formula & symmetry & case & theory & remark & result \\
\hline
Co$_2$PtNiAl$_4$(110) & #123 & t$_{film}$ = 9.9 Å & PBEsol & - & work function 4.96 eV \\
Ga8Se5S3 & Cm & neutral S interstitial, 32-atom cell, from the pure elements & MACE-MPA-0 (machine-learned potential) & doubtful: it includes the strain energy of another functional's geometry & ΔE$_f$ 1.24 eV \\